Simulation summary

[r²SCAN+rVV10] In-Bi compound In₄Bi [Cmce, no. 64]: ε″ (interband, 3 eV) = 9.5, ε″ (interband, 5 eV) = 2.3